Computed values

Task: estimate the r2SCAN+rVV10 result for Tl2BeCl4 [P2_1/m, monoclinic].
Answer: volume 25.9 Å³ per atom